Relaxed structures from a DFT study of Co on Al's site in Al2SbAs (P-4m2)

They can include metastable forms and reference structures, such as a clean host or a free molecule. Learned potentials proposed many of the starting structures, and made any amorphous part.

A periodic cell (Al23As12CoSb12, charge +2), relaxed in HSE06:
48
Lattice="-4.1789 -8.3578 -5.9181 4.1789 -8.3578 5.9181 -8.3578 4.1789 5.9181" pbc="T T T"
Sb -4.176 -8.131 -5.72
As -6.23 -6.264 -3.106
Al -6.245 -8.37 -1.673
Al -6.246 -4.177 -1.674
Al -2.071 -12.58 -1.587
Al -2.126 -8.375 -1.643
Al -2.135 -4.174 -1.642
Sb -4.169 -12.518 -0.011
Sb -4.196 -8.355 -0.036
Sb -8.352 -4.217 -0.034
Sb -4.205 -4.194 -0.021
Sb 0.038 -12.757 0.189
Al -8.306 -2.108 1.523
Al -4.188 -10.428 1.567
Al -8.345 -6.298 1.569
Al -4.19 -6.286 1.579
Al 0.004 -6.268 1.576
Al -4.2 -2.11 1.569
Al 0.006 -2.072 1.649
Al 0.001 -10.466 1.651
Co 0.006 -14.617 1.775
As -10.473 -2.103 2.831
As -6.284 -10.437 2.937
As -2.113 -10.43 2.947
As -2.083 -6.266 2.925
As -2.106 -2.109 2.934
As -10.408 -6.303 2.965
As -6.283 -6.297 2.962
As -6.274 -2.103 2.962
Al -6.277 -12.484 4.313
Al -6.253 -8.39 4.312
Al -2.096 -8.337 4.282
Al 2.083 -8.304 4.338
Al -6.266 -4.199 4.301
Al -2.092 -4.191 4.292
Al -6.273 -0.001 4.297
Sb -0.015 -8.354 5.936
Sb -4.169 -8.336 5.936
Sb -8.376 -4.217 5.874
Sb -4.172 -4.174 5.897
Sb -8.382 0.036 5.874
Sb -4.159 0.013 5.855
Al -4.188 -6.235 7.502
Al -0.082 -6.241 7.472
Al -4.169 -2.074 7.457
As -6.247 -6.231 8.902
As -2.126 -6.237 8.912
As -6.246 -2.084 8.85

A periodic cell (Al23As12CoSb12, charge +2), relaxed in HSE06:
48
Lattice="-4.1789 -8.3578 -5.9181 4.1789 -8.3578 5.9181 -8.3578 4.1789 5.9181" pbc="T T T"
As -6.3 -6.263 -3.008
Al -6.29 -4.184 -1.656
Al -2.108 -12.564 -1.591
Al -6.282 -8.353 -1.635
Al -2.103 -8.36 -1.638
Al -2.118 -4.18 -1.626
Sb 0.025 -16.647 0.043
Sb 0.021 -12.602 0.029
Sb -4.182 -8.35 -0.038
Sb -8.37 -4.183 0.012
Sb -4.209 -4.183 -0.021
Al -0.014 -10.466 1.643
Al -4.184 -10.435 1.553
Al -8.355 -6.286 1.581
Al -4.188 -6.276 1.564
Al -0.003 -6.268 1.608
Al -8.318 -2.083 1.581
Al -4.18 -2.091 1.561
Co 0.003 -14.617 1.706
Al 0.007 -2.073 1.657
As -6.261 -10.434 2.934
As -6.268 -6.282 2.944
As -2.098 -6.264 2.935
As -10.407 -2.089 2.922
As -2.1 -2.088 2.95
As -2.118 -10.44 2.952
As 2.094 -10.437 2.963
As -10.421 -6.29 2.971
As -6.243 -2.09 2.955
Al -6.251 -12.513 4.271
Al -6.242 -8.371 4.303
Al -2.087 -8.346 4.291
Al 2.08 -8.343 4.313
Al -6.257 -4.19 4.28
Al -2.098 -4.181 4.292
Al -6.27 -0.001 4.3
Sb -4.156 -8.356 5.914
Sb -0.003 -8.348 5.918
Sb -8.347 -4.197 5.892
Sb -4.177 -4.184 5.911
Sb -0.014 -4.181 5.919
Sb -8.365 0.031 5.9
Sb -4.181 -0.001 5.904
Al -4.197 -6.27 7.491
Al -0.051 -6.264 7.502
Al -4.174 -2.094 7.488
As -2.124 -6.261 8.881
As -6.255 -2.088 8.863

A periodic cell (Al23As12CoSb12, charge +1, net moment 1 μB), relaxed in HSE06 with forces of up to 0.11 eV/Å left:
48
Lattice="-4.1789 -8.3578 -5.9181 4.1789 -8.3578 5.9181 -8.3578 4.1789 5.9181" pbc="T T T"
As -6.26 -6.266 -2.95
Al -2.113 -12.558 -1.606
Al -6.31 -8.325 -1.596
Al -2.12 -8.347 -1.613
Al -6.301 -4.207 -1.589
Al -2.11 -4.184 -1.603
Sb -4.18 -12.547 0.02
Sb -4.197 -8.356 -0.001
Sb -0.003 -8.391 -0.005
Sb -8.377 -4.172 0.017
Sb -4.195 -4.177 -0.007
Sb -0.005 -4.133 -0.004
Al -0.025 -10.511 1.633
Al -4.188 -10.446 1.584
Al -8.355 -6.262 1.586
Al -4.167 -6.263 1.578
Al -0.002 -6.262 1.6
Al -8.378 -2.088 1.593
Al -4.18 -2.094 1.582
Al -0.001 -2.024 1.643
Co -0.024 -14.628 1.655
As -6.278 -10.455 2.944
As -6.259 -6.271 2.944
As 2.077 -6.275 2.948
As -2.114 -10.462 2.971
As 2.086 -10.454 2.958
As -10.43 -6.265 2.975
As -2.088 -6.266 2.954
As -10.434 -2.084 2.969
As -6.265 -2.091 2.962
As -2.096 -2.071 2.979
Al -6.257 -12.541 4.306
Al -6.25 -8.364 4.287
Al -2.084 -8.359 4.313
Al 2.064 -8.353 4.315
Al -6.274 -4.189 4.292
Al -2.091 -4.177 4.31
Al -6.275 0.002 4.306
Sb -8.357 -12.449 5.904
Sb -8.339 -8.452 5.908
Sb -4.173 -8.363 5.918
Sb -0.005 -8.352 5.935
Sb -4.183 -4.18 5.92
Sb -4.206 -0.002 5.937
Al -4.193 -6.277 7.498
Al 0.003 -6.274 7.533
Al -4.187 -2.094 7.51
As -2.101 -6.27 8.869

A periodic cell (Al23As12CoSb12, net moment 2 μB), relaxed in HSE06 with forces of up to 0.14 eV/Å left:
48
Lattice="-4.1789 -8.3578 -5.9181 4.1789 -8.3578 5.9181 -8.3578 4.1789 5.9181" pbc="T T T"
As -6.262 -6.263 -2.982
As -2.083 -10.434 -2.946
Al -2.1 -12.551 -1.613
Al -6.281 -8.326 -1.604
Al -2.088 -8.332 -1.599
Al -6.283 -4.207 -1.595
Al -2.09 -4.201 -1.593
Sb -8.359 -8.355 0.005
Sb -4.183 -8.355 -0.008
Sb -8.363 -4.17 0.011
Sb -4.184 -4.176 -0.001
Sb 0.002 -4.134 0.005
Al 0.001 -10.522 1.63
Al -4.165 -10.449 1.57
Al -8.366 -6.265 1.589
Al -4.183 -6.269 1.583
Al -0.005 -6.27 1.591
Al -8.362 -2.087 1.613
Al -4.181 -2.087 1.585
Al -0.003 -2.016 1.629
Co 0.001 -14.624 1.673
As -6.254 -10.451 2.932
As -10.451 -2.086 2.943
As -2.093 -10.464 2.967
As -6.274 -6.273 2.953
As -2.091 -6.272 2.951
As -6.262 -2.088 2.966
As -2.098 -2.074 2.966
Al -6.254 -12.526 4.304
Al -6.248 -8.373 4.299
Al -2.087 -8.362 4.316
Al 2.076 -8.353 4.311
Al -6.264 -4.184 4.313
Al -2.087 -4.177 4.311
Al -6.263 0.006 4.32
Sb -8.354 -12.419 5.895
Sb -8.35 -8.474 5.89
Sb -4.173 -8.365 5.918
Sb -0.003 -8.351 5.918
Sb -8.355 -4.228 5.919
Sb -4.176 -4.181 5.91
Sb 0.001 -4.19 5.911
Al -4.183 -6.27 7.501
Al 0.001 -6.267 7.529
Al -4.176 -2.092 7.498
As -6.258 -6.284 8.888
As -2.103 -6.267 8.876
As -6.273 -2.097 8.857

A periodic cell (Al23As12CoSb12, charge -1, net moment 3 μB), relaxed in HSE06 with forces of up to 0.14 eV/Å left:
48
Lattice="-4.1789 -8.3578 -5.9181 4.1789 -8.3578 5.9181 -8.3578 4.1789 5.9181" pbc="T T T"
As -2.097 -10.436 -2.959
As -6.264 -6.267 -2.984
Al -2.055 -12.521 -1.588
Al -6.283 -8.329 -1.616
Al -2.075 -8.329 -1.612
Al -6.288 -4.206 -1.614
Al -2.074 -4.21 -1.613
Sb 0.001 -16.659 0.024
Sb 0.002 -12.592 0.022
Sb -8.355 -8.363 0.01
Sb -4.18 -8.36 -0.014
Sb 0.003 -8.363 0.008
Sb -8.364 -4.168 0.001
Sb -4.179 -4.175 -0.02
Sb 0.002 -4.177 0.01
Co -0.002 -14.625 1.63
Al -0.001 -10.48 1.566
Al -4.183 -10.448 1.585
Al -8.369 -6.259 1.591
Al -4.179 -6.264 1.574
Al 0.011 -6.269 1.596
Al -8.369 -2.089 1.613
Al -4.173 -2.088 1.579
Al 0.002 -2.056 1.565
As -6.265 -6.267 2.948
As -10.453 -2.091 2.938
As -2.089 -10.454 2.952
As 2.08 -10.461 2.957
As -6.265 -10.448 2.966
As -2.089 -6.269 2.955
As 2.091 -6.272 2.977
As -6.255 -2.089 2.957
As -2.085 -2.084 2.953
Al -6.298 -12.548 4.334
Al -2.089 -8.365 4.316
Al 2.123 -8.378 4.331
Al -6.297 -8.349 4.331
Al -6.271 -4.179 4.317
Al -2.087 -4.172 4.316
Al -6.269 0 4.324
Sb -4.182 -8.364 5.912
Sb 0.009 -8.351 5.909
Sb -4.179 -4.179 5.92
Sb 0.009 -4.186 5.912
Al -4.192 -6.276 7.51
Al 0.004 -6.27 7.528
Al -4.181 -2.091 7.524
As -2.1 -6.273 8.873

A periodic cell (Al23As12CoSb12, charge -2, net moment 2 μB), relaxed in HSE06 with forces of up to 0.14 eV/Å left:
48
Lattice="-4.1789 -8.3578 -5.9181 4.1789 -8.3578 5.9181 -8.3578 4.1789 5.9181" pbc="T T T"
As -2.099 -10.431 -2.962
As -6.301 -6.266 -3.019
Al -2.015 -12.51 -1.571
Al -6.294 -8.307 -1.642
Al -2.054 -8.309 -1.635
Al -6.311 -4.226 -1.639
Al -2.059 -4.233 -1.638
Sb -4.179 -4.179 -0.05
Sb -8.349 -8.364 0.016
Sb -4.178 -8.357 -0.038
Sb 0.006 -8.368 0.013
Sb -8.37 -4.161 -0.001
Sb 0 -4.173 0.014
Sb -0.008 -16.562 0.077
Sb -0.004 -12.687 0.073
Al -0.005 -10.521 1.524
Al 0.017 -2.017 1.521
Al -4.196 -10.443 1.577
Al -8.368 -6.25 1.594
Al -4.181 -6.261 1.557
Al 0.021 -6.27 1.595
Al -8.338 -2.09 1.623
Al -4.147 -2.094 1.56
Co 0.004 -14.623 1.771
As -2.093 -10.456 2.936
As -6.258 -6.266 2.948
As -2.091 -6.268 2.947
As -10.413 -2.094 2.911
As -2.066 -2.081 2.939
As 2.059 -10.468 2.955
As -6.27 -10.448 2.976
As 2.087 -6.275 2.993
As -6.217 -2.089 2.952
Al -2.095 -8.372 4.31
Al -6.266 -4.176 4.316
Al -2.082 -4.165 4.309
Al -6.266 -0.001 4.328
Al -6.343 -12.551 4.365
Al 2.16 -8.391 4.352
Al -6.341 -8.346 4.356
Sb -4.19 -8.369 5.907
Sb 0.009 -8.347 5.898
Sb -4.175 -4.178 5.924
Sb 0.014 -4.187 5.904
Al -4.213 -6.285 7.515
Al -0.029 -6.27 7.536
Al -4.188 -2.09 7.538
As -2.128 -6.273 8.879

A periodic cell (Al23As12CoSb12, charge -4), relaxed in HSE06 with forces of up to 0.11 eV/Å left:
48
Lattice="-4.1789 -8.3578 -5.9181 4.1789 -8.3578 5.9181 -8.3578 4.1789 5.9181" pbc="T T T"
As -2.106 -10.421 -2.952
As -6.264 -6.288 -3.012
Al -1.995 -12.511 -1.582
Al -6.291 -8.314 -1.619
Al -2.06 -8.288 -1.64
Al -6.273 -4.252 -1.631
Al -2.049 -4.235 -1.633
Sb -4.137 -12.553 -0.01
Sb -8.348 -8.363 0.036
Sb -4.165 -8.352 -0.023
Sb -0.003 -8.366 0.012
Sb -8.357 -4.166 -0.002
Sb -4.158 -4.19 -0.026
Sb 0.006 -16.528 0.105
Sb 0.02 -12.702 0.077
Al 0.022 -10.525 1.543
Al 0.008 -2.002 1.546
Al -4.159 -10.45 1.584
Al -4.17 -6.267 1.593
Al 0.025 -6.262 1.602
Al -8.368 -6.249 1.616
Al -8.344 -2.1 1.631
Al -4.15 -2.095 1.583
Co -0.002 -14.587 1.769
As -2.062 -10.478 2.949
As -10.449 -2.079 2.889
As -6.234 -10.451 2.971
As 2.091 -10.461 2.964
As -6.255 -6.268 2.962
As -2.075 -6.28 2.961
As 2.095 -6.272 2.982
As -6.223 -2.09 2.964
As -2.072 -2.084 2.963
Al -6.321 -8.354 4.34
Al -2.078 -8.389 4.311
Al -6.266 -4.177 4.319
Al -2.064 -4.178 4.317
Al -6.249 0.005 4.324
Al -6.335 -12.541 4.363
Al 2.182 -8.377 4.355
Sb -4.177 -8.377 5.911
Sb 0.026 -8.354 5.905
Sb -4.164 -4.174 5.928
Sb -8.34 0.027 5.941
Al -4.186 -6.284 7.516
Al -0.004 -6.278 7.547
Al -4.165 -2.088 7.558
As -2.107 -6.261 8.89

A periodic cell (Al23As12CoSb12, charge -4, net moment 2 μB), relaxed in HSE06 with forces of up to 0.12 eV/Å left:
48
Lattice="-4.1789 -8.3578 -5.9181 4.1789 -8.3578 5.9181 -8.3578 4.1789 5.9181" pbc="T T T"
As -2.118 -10.425 -2.971
As -6.296 -6.262 -2.994
Al -2.016 -12.505 -1.591
Al -6.302 -8.304 -1.628
Al -2.055 -8.311 -1.627
Al -6.314 -4.222 -1.625
Al -2.057 -4.229 -1.628
Sb -0.004 -12.68 0.046
Sb -4.157 -12.543 -0.018
Sb -8.36 -8.364 0.024
Sb -4.178 -8.354 -0.032
Sb 0.01 -8.37 0.017
Sb -8.38 -4.161 0.008
Sb -4.18 -4.181 -0.039
Sb 0.005 -4.169 0.018
Sb -0.004 -16.572 0.053
Al 0.003 -10.526 1.523
Al -0.002 -2.013 1.526
Al -4.184 -10.444 1.585
Al -8.377 -6.253 1.606
Al -4.183 -6.264 1.573
Al 0.019 -6.269 1.606
Al -8.352 -2.09 1.631
Al -4.159 -2.092 1.572
Co 0.001 -14.622 1.758
As -2.081 -10.462 2.937
As 2.068 -10.472 2.945
As -6.261 -6.268 2.943
As -10.424 -2.091 2.928
As -2.08 -2.075 2.95
As -6.257 -10.449 2.975
As -2.092 -6.273 2.95
As 2.091 -6.278 2.986
As -6.229 -2.089 2.955
Al -6.336 -12.554 4.343
Al -2.095 -8.377 4.306
Al 2.162 -8.398 4.337
Al -6.338 -8.344 4.333
Al -6.267 -4.181 4.303
Al -2.083 -4.168 4.305
Al -6.265 0.003 4.315
Sb -4.195 -8.372 5.906
Sb 0.015 -8.349 5.896
Sb -4.176 -4.173 5.922
Al -4.198 -6.282 7.512
Al -0.011 -6.269 7.534
Al -4.179 -2.089 7.548
As -2.11 -6.271 8.872

A periodic cell (Al23As12CoSb12, charge +2), relaxed in DD-RSH-CAM:
48
Lattice="-4.1789 -8.3578 -5.9181 4.1789 -8.3578 5.9181 -8.3578 4.1789 5.9181" pbc="T T T"
As -6.363 -6.268 -3.015
Al -6.286 -8.34 -1.653
Al -6.308 -4.21 -1.652
Al -2.094 -12.568 -1.619
Al -2.076 -8.336 -1.609
Al -2.087 -4.199 -1.602
Sb -4.196 -8.349 -0.047
Sb -8.392 -4.189 0.032
Sb -4.217 -4.194 -0.019
Sb -0.002 -4.107 0.012
Sb 0.001 -16.503 0.076
Al -4.17 -10.438 1.535
Al -0.002 -10.546 1.644
Al -8.35 -6.286 1.599
Al -4.177 -6.283 1.568
Al 0.025 -6.271 1.567
Al -8.329 -2.084 1.59
Al -4.189 -2.104 1.557
Al 0.013 -1.998 1.648
Co -0.006 -14.601 1.751
As -2.116 -10.464 2.946
As -6.242 -10.44 2.912
As -2.06 -6.271 2.916
As -10.406 -2.085 2.938
As -2.104 -2.085 2.946
As 2.096 -10.457 2.985
As -10.417 -6.263 2.992
As -6.251 -6.283 2.959
As -6.249 -2.095 2.966
Al -6.279 -12.497 4.274
Al -6.239 -8.387 4.288
Al -2.091 -8.354 4.256
Al 2.07 -8.33 4.28
Al -6.267 -4.193 4.302
Al -2.091 -4.185 4.27
Al -6.273 0.006 4.298
Sb -8.324 -8.546 5.947
Sb -4.141 -8.353 5.929
Sb -0.004 -8.35 5.925
Sb -8.35 -4.251 5.92
Sb -4.164 -4.178 5.891
Sb -0.002 -4.185 5.891
Sb -4.19 0.014 5.903
Al -4.208 -6.25 7.49
Al -0.088 -6.251 7.497
Al -4.151 -2.089 7.468
As -6.236 -2.087 8.839
As -2.155 -6.253 8.892

A periodic cell (Al23As12CoSb12, charge +2, net moment 2 μB), relaxed in DD-RSH-CAM:
48
Lattice="-4.1789 -8.3578 -5.9181 4.1789 -8.3578 5.9181 -8.3578 4.1789 5.9181" pbc="T T T"
As -2.082 -10.421 -2.949
As -6.356 -6.261 -2.946
Al -2.084 -12.538 -1.639
Al -6.297 -8.342 -1.621
Al -2.071 -8.334 -1.594
Al -6.318 -4.195 -1.613
Al -2.084 -4.188 -1.588
Sb -4.195 -8.357 -0.039
Sb -8.4 -4.167 0.013
Sb -4.21 -4.175 -0.024
Sb 0 -4.138 0.011
Al 0.001 -10.508 1.628
Al -4.17 -10.444 1.575
Al -8.365 -6.274 1.61
Al -4.174 -6.271 1.583
Al 0.019 -6.273 1.587
Al -8.359 -2.076 1.635
Al -4.184 -2.095 1.596
Al 0.006 -2.034 1.629
Co -0.009 -14.611 1.702
As -6.255 -10.45 2.922
As -6.254 -6.264 2.93
As -2.076 -6.273 2.925
As -2.096 -2.079 2.948
As -2.101 -10.462 2.95
As -10.402 -2.077 2.997
As -6.258 -2.088 2.958
Al -6.273 -12.536 4.263
Al -6.245 -8.36 4.268
Al -2.09 -8.358 4.279
Al 2.088 -8.364 4.268
Al -6.263 -4.186 4.303
Al -2.083 -4.183 4.281
Al -6.275 0.004 4.308
Sb -8.354 -12.488 5.882
Sb -8.333 -8.388 5.854
Sb -4.167 -8.362 5.9
Sb 0.008 -8.356 5.897
Sb -8.344 -4.226 5.919
Sb -4.164 -4.181 5.879
Sb 0.007 -4.185 5.882
Sb -4.19 0.002 5.905
Al -4.198 -6.261 7.506
Al -0.034 -6.264 7.523
Al -4.172 -2.097 7.505
As -6.267 -6.295 8.876
As -2.118 -6.277 8.857
As -6.254 -2.094 8.859

A periodic cell (Al23As12CoSb12, charge +1, net moment 1 μB), relaxed in DD-RSH-CAM:
48
Lattice="-4.1789 -8.3578 -5.9181 4.1789 -8.3578 5.9181 -8.3578 4.1789 5.9181" pbc="T T T"
As -6.339 -6.264 -2.928
Al -2.117 -12.542 -1.624
Al -6.308 -8.332 -1.595
Al -2.093 -8.341 -1.596
Al -6.313 -4.201 -1.587
Al -2.092 -4.186 -1.591
Sb -4.192 -8.354 -0.008
Sb -8.388 -4.161 0.029
Sb -4.195 -4.175 -0.011
Sb 0.004 -4.142 0.011
Al -0.021 -10.503 1.638
Al -4.186 -10.445 1.575
Al -8.357 -6.259 1.591
Al -4.169 -6.262 1.571
Al 0.001 -6.268 1.606
Al -8.362 -2.082 1.614
Al -4.176 -2.094 1.581
Al 0.001 -2.033 1.637
Co -0.02 -14.623 1.69
As -6.27 -10.456 2.943
As -6.252 -6.268 2.94
As -2.117 -10.463 2.971
As 2.082 -10.464 2.961
As -10.436 -6.252 2.972
As -2.089 -6.269 2.956
As 2.083 -6.276 2.952
As -10.395 -2.083 3.001
As -6.252 -2.092 2.965
As -2.094 -2.072 2.974
Al -6.257 -12.546 4.292
Al -6.249 -8.36 4.278
Al -2.093 -8.361 4.308
Al 2.058 -8.364 4.298
Al -6.263 -4.189 4.298
Al -2.089 -4.176 4.305
Al -6.267 0.001 4.306
Sb -8.351 -8.387 5.866
Sb -4.179 -8.368 5.92
Sb -0.007 -8.357 5.926
Sb -8.347 -4.216 5.925
Sb -4.175 -4.185 5.921
Sb 0 -4.188 5.927
Sb -4.203 -0.003 5.946
Al -4.202 -6.279 7.497
Al -0.025 -6.275 7.518
Al -4.184 -2.099 7.511
As -2.115 -6.275 8.864
Sb -4.186 -4.143 11.79

A periodic cell (Al23As12CoSb12, net moment 2 μB), relaxed in DD-RSH-CAM:
48
Lattice="-4.1789 -8.3578 -5.9181 4.1789 -8.3578 5.9181 -8.3578 4.1789 5.9181" pbc="T T T"
As -2.086 -10.422 -2.952
As -6.325 -6.267 -2.942
Al -2.109 -12.537 -1.623
Al -6.293 -8.329 -1.585
Al -2.076 -8.331 -1.588
Al -6.3 -4.207 -1.582
Al -2.078 -4.198 -1.584
Sb -8.368 -8.36 0.021
Sb -4.178 -8.349 -0.015
Sb -8.372 -4.154 0.024
Sb -4.181 -4.178 -0.014
Sb 0.008 -4.14 0.013
Al -0.008 -10.512 1.625
Al -4.17 -10.445 1.562
Al -8.362 -6.258 1.589
Al -4.174 -6.262 1.571
Al -0.006 -6.271 1.597
Al -8.35 -2.08 1.624
Al -4.168 -2.092 1.579
Al 0 -2.025 1.625
Co -0.002 -14.622 1.683
As -6.256 -10.455 2.933
As -6.259 -6.263 2.944
As 2.08 -6.279 2.948
As -2.101 -10.469 2.966
As 2.088 -10.476 2.958
As -2.092 -6.27 2.957
As -10.397 -2.083 2.985
As -6.244 -2.086 2.96
As -2.091 -2.069 2.968
Al -6.249 -12.54 4.299
Al -6.246 -8.363 4.288
Al -2.086 -8.366 4.319
Al 2.068 -8.371 4.3
Al -6.258 -4.18 4.314
Al -2.081 -4.173 4.316
Al -6.261 0.006 4.321
Sb -8.356 -8.39 5.844
Sb -4.177 -8.371 5.913
Sb 0.002 -8.355 5.916
Sb -8.348 -4.223 5.926
Sb -4.172 -4.185 5.914
Sb 0.004 -4.19 5.914
Al -4.19 -6.278 7.497
Al -0.009 -6.273 7.519
Al -4.184 -2.097 7.505
As -2.104 -6.274 8.862
Sb -4.181 -4.141 11.77

A periodic cell (Al23As12CoSb12, charge -1, net moment 3 μB), relaxed in DD-RSH-CAM:
48
Lattice="-4.1789 -8.3578 -5.9181 4.1789 -8.3578 5.9181 -8.3578 4.1789 5.9181" pbc="T T T"
As -2.096 -10.427 -2.962
As -6.322 -6.269 -2.947
Al -2.069 -12.514 -1.598
Al -6.291 -8.334 -1.599
Al -2.062 -8.332 -1.598
Al -6.299 -4.202 -1.6
Al -2.063 -4.203 -1.6
Sb -8.362 -8.364 0.02
Sb -4.176 -8.353 -0.018
Sb 0.01 -8.366 0.022
Sb -8.37 -4.157 0.011
Sb -4.177 -4.178 -0.027
Sb 0.007 -4.173 0.022
Co -0.006 -14.624 1.632
Al -0.005 -10.484 1.56
Al -4.186 -10.443 1.581
Al -8.364 -6.255 1.591
Al -4.175 -6.26 1.568
Al 0.01 -6.268 1.595
Al -8.355 -2.083 1.62
Al -4.162 -2.093 1.575
Al 0.007 -2.054 1.561
As 2.072 -10.469 2.95
As -6.256 -6.259 2.946
As -6.268 -10.453 2.963
As -2.093 -10.458 2.951
As -2.089 -6.268 2.956
As 2.086 -6.274 2.979
As -10.405 -2.089 2.976
As -6.24 -2.088 2.953
As -2.079 -2.08 2.955
Al -6.29 -12.557 4.328
Al -2.091 -8.368 4.316
Al 2.111 -8.387 4.321
Al -6.289 -8.345 4.319
Al -6.267 -4.175 4.322
Al -2.082 -4.17 4.318
Al -6.269 -0.001 4.327
Sb -8.361 -12.518 5.902
Sb -8.359 -8.375 5.896
Sb -4.183 -8.368 5.91
Sb 0.006 -8.357 5.906
Sb -4.173 -4.182 5.921
Sb 0.007 -4.184 5.917
Al -4.197 -6.281 7.507
Al -0.01 -6.276 7.518
Al -4.189 -2.095 7.524
As -2.102 -6.279 8.864

A periodic cell (Al23As12CoSb12, charge -2, net moment 2 μB), relaxed in DD-RSH-CAM with forces of up to 0.21 eV/Å left:
48
Lattice="-4.1789 -8.3578 -5.9181 4.1789 -8.3578 5.9181 -8.3578 4.1789 5.9181" pbc="T T T"
As -2.101 -10.427 -2.966
As -6.317 -6.266 -2.997
Al -2.021 -12.505 -1.58
Al -6.302 -8.312 -1.633
Al -2.047 -8.314 -1.626
Al -6.318 -4.221 -1.631
Al -2.051 -4.229 -1.63
Sb -4.18 -4.177 -0.051
Sb -0.004 -12.656 0.048
Sb -8.355 -8.366 0.023
Sb -4.178 -8.358 -0.038
Sb 0.013 -8.362 0.017
Sb -8.375 -4.158 0.005
Sb 0.006 -4.18 0.017
Sb -0.008 -16.593 0.053
Al -0.007 -10.511 1.523
Al 0.016 -2.027 1.519
Al -4.196 -10.444 1.577
Al -4.179 -6.261 1.555
Al 0.021 -6.27 1.6
Al -8.368 -6.25 1.595
Al -8.334 -2.087 1.628
Al -4.145 -2.092 1.56
Co 0.005 -14.623 1.769
As -2.094 -10.456 2.936
As -6.255 -6.262 2.943
As -2.092 -6.268 2.947
As -10.396 -2.094 2.933
As -2.065 -2.081 2.94
As 2.056 -10.472 2.952
As -6.269 -10.448 2.976
As 2.087 -6.275 2.994
As -6.213 -2.089 2.952
Al -2.096 -8.371 4.309
Al 2.154 -8.396 4.344
Al -6.335 -8.34 4.347
Al -6.265 -4.176 4.315
Al -2.083 -4.166 4.308
Al -6.266 -0.002 4.326
Al -6.339 -12.556 4.356
Sb -4.19 -8.37 5.907
Sb 0.009 -8.346 5.897
Sb -4.174 -4.178 5.924
Sb 0.013 -4.188 5.904
Al -4.215 -6.286 7.514
Al -0.032 -6.271 7.538
Al -4.188 -2.092 7.541
As -2.13 -6.278 8.874

A periodic cell (Al23As12CoSb12, charge -2, net moment 2 μB), relaxed in DD-RSH-CAM:
48
Lattice="-4.1789 -8.3578 -5.9181 4.1789 -8.3578 5.9181 -8.3578 4.1789 5.9181" pbc="T T T"
As -2.102 -10.427 -2.96
As -6.323 -6.265 -2.937
Al -2.062 -12.514 -1.605
Al -6.294 -8.338 -1.602
Al -2.056 -8.336 -1.593
Al -6.306 -4.192 -1.6
Al -2.06 -4.199 -1.595
Sb -8.363 -8.366 0.023
Sb -4.177 -8.361 -0.019
Sb -8.381 -4.165 0.015
Sb -4.18 -4.171 -0.028
Sb 0.014 -4.177 0.023
Co -0.005 -14.624 1.636
Al 0 -10.481 1.562
Al -4.186 -10.446 1.584
Al -8.368 -6.26 1.602
Al -4.178 -6.261 1.568
Al 0.016 -6.268 1.606
Al -8.359 -2.085 1.621
Al -4.168 -2.089 1.578
Al 0.005 -2.057 1.565
As -2.089 -10.454 2.947
As -6.256 -6.261 2.941
As -2.092 -6.272 2.949
As 2.076 -10.471 2.951
As -6.265 -10.448 2.964
As 2.09 -6.276 2.982
As -10.407 -2.088 2.989
As -6.247 -2.092 2.958
As -2.084 -2.084 2.954
Al -6.292 -12.552 4.316
Al -2.099 -8.367 4.309
Al 2.115 -8.389 4.315
Al -6.291 -8.343 4.31
Al -6.264 -4.181 4.313
Al -2.087 -4.176 4.309
Al -6.264 -0.002 4.318
Sb -8.359 -12.519 5.9
Sb -8.356 -8.376 5.897
Sb -4.191 -8.364 5.914
Sb 0.006 -8.358 5.897
Sb -8.339 -4.181 5.942
Sb -4.175 -4.176 5.922
Sb 0.011 -4.182 5.904
Al -4.192 -6.275 7.511
Al -0.008 -6.273 7.513
Al -4.186 -2.094 7.535
As -2.096 -6.278 8.866

A periodic cell (Al23As12CoSb12, charge -4), relaxed in DD-RSH-CAM with forces of up to 0.13 eV/Å left:
48
Lattice="-4.1789 -8.3578 -5.9181 4.1789 -8.3578 5.9181 -8.3578 4.1789 5.9181" pbc="T T T"
As -2.111 -10.416 -2.96
As -6.309 -6.277 -2.97
Al -2.001 -12.5 -1.591
Al -6.297 -8.318 -1.609
Al -2.045 -8.296 -1.624
Al -6.295 -4.231 -1.614
Al -2.034 -4.224 -1.62
Sb 0.017 -12.667 0.04
Sb -4.138 -12.549 -0.011
Sb -8.354 -8.37 0.042
Sb -4.163 -8.353 -0.024
Sb 0.012 -8.371 0.025
Sb -8.368 -4.158 0.016
Sb -4.158 -4.185 -0.034
Sb 0.021 -4.159 0.034
Sb 0.007 -16.577 0.058
Al 0.02 -10.526 1.53
Al 0.008 -2.008 1.537
Al -4.164 -10.448 1.591
Al -8.368 -6.253 1.617
Al -4.166 -6.262 1.583
Al 0.029 -6.267 1.611
Al -8.337 -2.089 1.641
Al -4.146 -2.098 1.58
Co -0.007 -14.601 1.777
As -2.062 -10.472 2.945
As -6.245 -6.265 2.947
As -10.412 -2.078 2.929
As -6.237 -10.453 2.979
As 2.083 -10.467 2.953
As -2.076 -6.279 2.96
As 2.095 -6.276 2.995
As -6.215 -2.089 2.964
As -2.069 -2.081 2.96
Al -2.079 -8.386 4.31
Al 2.177 -8.394 4.344
Al -6.318 -8.342 4.327
Al -6.262 -4.18 4.312
Al -2.069 -4.175 4.313
Al -6.253 0.004 4.323
Al -6.326 -12.554 4.35
Sb -4.181 -8.373 5.911
Sb 0.03 -8.357 5.901
Sb -4.166 -4.17 5.929
Al -4.186 -6.281 7.518
Al -0.007 -6.278 7.539
Al -4.169 -2.092 7.566
As -2.1 -6.267 8.881
